Simulation summary

Q: What does r2SCAN+rVV10 give for a top Mg atom (originally bonded to 5 F) carrying 2 NH2 (the surface has 2 F fewer) on (110) MgF2 surface (simulation cell with a 1.58 nm² cross-section parallel to the surface) (remark: a state may be metastable)?
A: The Bader net atomic charge (NAC) of Mg is 1.77 e, the total ligand charge by Bader partitioning is -1.67 e, the displacement of the Mg atom toward the vacuum is 0.20 Å, the minimum bond length of the Mg atom to the surface is 1.99 Å and the remaining back-bond count of the Mg atom to the surface is 4.

Task: estimate the r2SCAN+rVV10 result for magnesium at an interstitial site in ordered Ga0.5Al0.5Sb (P-4m2, No. 115) (ordered alloy) (remark: the guest may have taken a host atom's site).
Answer: net atomic charge of Mg from Bader analysis, defect charge state 0 1.54 e